| Formula | Space group | Case | Method | Remark | Minimum N-Pd distance [Å] | Distance between the N atom and the closest Pd site of the perfect lattice [Å] |
|---|---|---|---|---|---|---|
| Pd (palladium) | Fm3̄m | nitrogen interstitial, lowest-energy site before ZPE correction, N coordinated by 4 Pd | r2SCAN meta-GGA | run without spin, though r2SCAN would give the crystal moments | 1.88 | 1.69 |